| compound | case | method | shortest N–Mo bond length between adsorbate and surface [angstrom] | longest nitrogen-hydrogen bond length in the adsorbate [angstrom] |
|---|---|---|---|---|
| NH₃ adsorbate on molybdenum (110) with ethylbenzene preadsorbed at an areal density of 1.1 nm⁻² | 1.75 nm² cell, PhEt: ethylbenzene | rev-vdW-DF2 | 2.30 | 1.03 |